Computed values

Task: estimate the r2SCAN result for CaZrHf2O7 [C2].
Answer: electron band mass 0.52 m₀

Q: What does HSE06 give for CuAuZnGeS4 [I-4]?
A: The electron band mass is 0.17 m₀.

Q: What does r2SCAN give for the zinc mercury tungsten oxide ZnHg3W2O8 [P1, No. 1]?
A: The electron band mass is 1.20 m₀.

Task: estimate the r2SCAN+D3(BJ) result for Li2InAlSe2S2 [C2, No. 5].
Answer: electron band mass 0.34 m₀

Task: estimate the vdW-DF3-opt2 result for the potassium aluminum selenide KAlSe2 [C2, No. 5].
Answer: electron band mass 0.29 m₀

Q: What does PBEsol give for the yttrium gallium fluoride YGaF6 [Fm-3m, No. 225]?
A: The electron band mass is 0.61 m₀.

Q: What does r2SCAN give for Ba4SeS3I4 [C2, No. 5] (remark: doubtful)?
A: The electron band mass is 0.75 m₀.

Task: estimate the PBEsol result for CsK3Au2BiSb [Pm, No. 6].
Answer: electron band mass 0.31 m₀

Q: What does HSE03 give for CdBe3SeTe3 [Amm2, No. 38]?
A: The electron band mass is 0.22 m₀.

Task: estimate the r2SCAN+rVV10 result for NaAgCaPbCl6 [R3].
Answer: electron band mass 1.25 m₀

Q: What does r2SCAN+rVV10 give for AlSiSe [R-3m, No. 166]?
A: The electron band mass is 0.66 m₀.

Task: estimate the r2SCAN+rVV10 result for Zn6HgS6Se [R3m, No. 160].
Answer: electron band mass 0.19 m₀